Calculated properties

| crystal | space group | system | functional | specific surface energy [J/m2] |
|---|---|---|---|---|
| Nb2C | Pnma | (100) surface, 10.9 Å film | GGA-PBEsol | 3.45 |